DFT results

DFT (PBEsol) predicts that a neutral platinum antisite on the manganese site in MnPd₂Pt (P4/mmm) (32-atom host supercell) has a mean radial displacement of the defect's first coordination shell (positive outward) of 0.016 Å and a largest atomic shift in the host crystal of 0.021 Å.
DFT (r2SCAN) gives a neutral aluminum vacancy (site 3 of 6) in AgAl₆NiTi₄ (Imm2) (24-atom host supercell) a mean radial displacement of the defect's first coordination shell (positive outward) of -0.002 Å and a largest atomic shift in the host crystal of 0.157 Å.
DFT (r2SCAN) predicts that a neutral aluminum vacancy in AgAl₂Y (C2/m) (36-atom host supercell) has a mean radial displacement of the defect's first coordination shell (positive outward) of -0.029 Å and a largest atomic shift in the host crystal of 0.096 Å.
DFT (r2SCAN) gives a neutral Fe-on-Rh antisite (site 2 of 5) in VFeRh14 (P4/mmm) (32-atom cell) a mean radial displacement of the defect's first coordination shell (positive outward) of -0.005 Å and a largest atomic shift in the host crystal of 0.011 Å.